{"compound": "O vacancy with added S near the amorphous SiO2/amorphous InGaZnO4 interface", "system": "0.7 Å into the amorphous InGaZnO4 from interface 2", "method": "HISS", "remark": "one site in one model; a metastable level in HSE06; the same calculation in HSE06 missed its lab check", "transition level above valence band of amorphous InGaZnO4 (+1/0) [eV]": 1.64}